DFT results

[r2SCAN+rVV10] BaCaCdSb2 (space group Cmc21, No. 36), at 600 K: lattice thermal conductivity (a) = 1.1 W/(m K), lattice thermal conductivity (b) = 0.78 W/(m K), lattice thermal conductivity (c) = 0.68 W/(m K)